First-principles data

HSE06 predicts that a (100) slab of Ba1 O3 Pd1 (C2/m) (9.7-Å-thick slab) has a surface formation energy of 0.42 J/m².
r²SCAN gives a neutral gold vacancy defect (11-fold site) in Ag7 Au4 (P-6m2) (33-atom simulation cell) an average outward displacement of the defect's nearest neighbors of -0.080 angstrom and a largest displacement of a host atom of 0.115 angstrom.
HSE06 predicts that the (101) surface of FeSn4 (P4/mcc) (6.4 Å film) (remark: doubtful: it includes the strain energy of another functional's geometry) has a surface formation energy of 0.21 J/m².
r2SCAN+SOC predicts that silver incorporated on the copper sublattice in copper monoxide (P42/mmc) (substitution level 1/16) has a DOS within ~0.4 eV of EF of 0.538 states/eV per atom.
N12 gives germanium incorporated on the indium sublattice (next to 6 Pd) in In2 Pd3 Pt1 Y2 (P3m1) (substitution level 1/8) (remark: doubtful: it includes the strain energy of another functional's geometry) a substitution energy of -0.12 eV.
GGA-PBEsol gives a (100) slab of As1 Cu1 O1 Th1 (P4/nmm) (7.9-Å-thick slab) a surface formation energy of 1.43 J/m².
PBEsol+U gives antimony incorporated on the phosphorus sublattice (site 2 of 2) in Cu3 O8 P2 (R3) (substitution level 1/4) (remark: not the ground state) a total spin moment per cell of 6.001 μ_B and a largest atomic spin magnetic moment of 0.747 μ_B.
HSE12 gives antimony incorporated on the sulfur sublattice in a sheet of S1 Se1 Sn1 (substitution level 1/12) a computed max. energy gap near EF of 1.194 eV, a computed ε(lowest unoccupied) − ε(highest occupied) of 1.194 eV, a total spin moment per cell of 1 μ_B and a largest atomic spin magnetic moment of 0.379 μ_B.
PET-MAD-S 1.6 (machine-learned potential) gives a neutral indium vacancy defect in Ba5 In1 Pt2 (Fmmm) (32-atom simulation cell, with respect to the elemental phases) a formation energy E_f of 1.57 eV.
GGA-PBEsol gives Au2 K2 Te4 Th1 (C2/m) (remark: without LO-TO splitting) a highest Γ-point phonon frequency of 153 1/cm.
GGA-PBEsol gives the (11-20) surface of FeCo3 (R-3m) (3.7 Å film) a DOS within ~0.2 eV of EF of 1.237 states/eV per atom and a largest atomic spin magnetic moment of 2.918 μ_B.
GGA-PBEsol predicts that Mo4 Nb4 W3 (C2/m) has a minimum optical phonon frequency ω_min at the Γ point (imaginary modes negative) of 66.26 1/cm.
LDA predicts that AgInBi (Immm) has a DOS within ~0.2 eV of EF of 0.427 states/eV per atom.
GGA-PBEsol predicts that oxygen incorporated on the fluorine sublattice in F6 Pd1 Sr1 (R-3) (substitution level 1/24) has a substitution energy of 2.94 eV.
r²SCAN predicts that Au4 Y1 (C2/m) has a DOS within ~0.2 eV of EF of 0.274 states/eV per atom.
r²SCAN gives Cr substituting for Ga in Mo2GaC MAX phase (P63/mmc) (1 in 8) a substitution energy of 1.23 eV.
GGA-PBEsol predicts that C1 Ta1 W1 (P-3m1) has a heat of formation of -0.36 eV atom⁻¹.
r2SCAN+rVV10+SOC gives ordered Al0.75Ga0.25P0.75Sb0.25 (Amm2) a harmonic mean of the directional hole effective masses of 0.210 m_0.
GGA-PBEsol predicts that the (110) surface of Pt4AuCu (P4/mmm) (3.9 Å film) has a computed band-gap energy of 0.00 eV.
LDA gives neutral antisite antimony on the yttrium sublattice (next to 3 As and 3 Te) in As3 Sb1 Te4 Y8 (R-3m) (32-atom simulation cell) a DOS within ~0.4 eV of EF of 0.371 states/eV per atom.
r²SCAN gives Ba1 Co1 O8 S2 (C2/m) a net spin moment of 0.25 μ_B/atom.
HSE06 gives As2 Cd1 Cu1 La1 (P3m1) a computed max. energy gap near EF of 0.637 eV and a computed ε(lowest unoccupied) − ε(highest occupied) of 0.637 eV.
HSE06 gives neutral interstitial bromine in Br2 Cs2 I4 Nb1 (I4/mmm) (36-atom simulation cell) a DOS within ~0.4 eV of EF of 0.332 states/eV per atom.
GGA-PBEsol gives a (100) film of CaIrP (about 8 Å thick (on the ordered crystal's own axes), with Sr for the outermost Ca) a work function of 3.24 eV.